crystal	symmetry	theory	enthalpy of mixing ΔH_mix from the Cm end members MgCdZnO3 and MgCdHgO3 [meV/atom]
HgZnCd2Mg2O6	Cm, #8	r²SCAN	4.965